{"compound": "Ir8Pd3Hg3CdGa3Al6", "space_group": "Pmm2", "method": "r²SCAN, for its lowest face", "surface energy [J/m²]": 0.35, "work function [eV]": 4.28}
{"compound": "B33 ZrNi", "space_group": "Cmcm", "method": "r²SCAN, for its lowest face", "surface energy [J/m²]": 1.65, "work function [eV]": 3.64}
{"compound": "Ba7Zn2In4Sn6Br2", "space_group": "R-3m", "method": "r²SCAN+rVV10, for its lowest face", "surface energy [J/m²]": 0.14, "work function [eV]": 4.00}
{"compound": "NaLiZn2Ga2Si6S6", "space_group": "C2/m", "method": "r²SCAN+rVV10, for its lowest face", "surface energy [J/m²]": 0.34, "ionisation energy of the face [eV]": 3.95}
{"compound": "Rb3Pd9Ge4Si2", "space_group": "Imma", "method": "r²SCAN, for its lowest face", "surface energy [J/m²]": 0.77, "work function [eV]": 2.51}
{"compound": "BaCuGeO", "space_group": "P4/nmm", "method": "r²SCAN+rVV10, for its lowest face", "surface energy [J/m²]": 0.65, "work function [eV]": 1.23}
{"compound": "sodium barium chromium oxide (Na2BaCrO5)", "space_group": "I4/mcm", "method": "r²SCAN, for its lowest face", "surface energy [J/m²]": 0.39}
{"compound": "NaTa12Nb4W5Se2", "space_group": "P4/mmm", "method": "r²SCAN, for its lowest face", "surface energy [J/m²]": 0.33, "work function [eV]": 2.34}